{"formula": "O-deficient site (V_O) with added F close to the a-HfO₂/a-In₂O₃ interface", "case": "6.5 Å into the amorphous In2O3 from interface 1", "xc": "r²SCAN", "remark": "one site in one model; a lower structure may be missing; not checked against measurements", "binding energy (positive if bound) relative to interstitial F 5.8 Å into the amorphous In2O3 (Fermi level at the VBM of amorphous In2O3) [eV]": 1.03, "binding energy (positive if bound) relative to interstitial F 5.8 Å into the amorphous In2O3 (Fermi level at mid-gap of amorphous In2O3) [eV]": 1.97, "binding energy (positive if bound) relative to interstitial F 5.8 Å into the amorphous In2O3 (Fermi level at the CBM of amorphous In2O3) [eV]": 1.97}